Calculated properties

Calculations on the Y-Mg-Cu compound YMgCu₄ (#216) (r2SCAN-relaxed structure) with LAK + Boltzmann transport with a constant mean free path (remark: the same calculation in r2SCAN missed its lab check) yield a 295 K Hall concentration (unsigned, from the mean Hall coefficient) of 11.5 ×10²² cm⁻³ and a ratio of Hall mobility to mean free path (in nm) at 295 K of 0.409 cm²/(V s).
With transition-state theory on rev-vdW-DF2//r²SCAN+rVV10, we obtain for the reaction [CHO2]* + HfCl4 → Cl* + [CHO2]HfCl3* at a full inhibitor layer of HCOOH (bound by HCOOH → CHO2* + ½ H2; 7.4 per nm²) on W (110), bare (cell footprint 1.48 nm², gas pressure set to 10 Pa) (remark: not checked against measurements; from a constrained structure, not a true saddle; with estimated vibrations) a lg(k/s⁻¹) for the reaction starting from the adsorbed state, 250 °C of -8.5.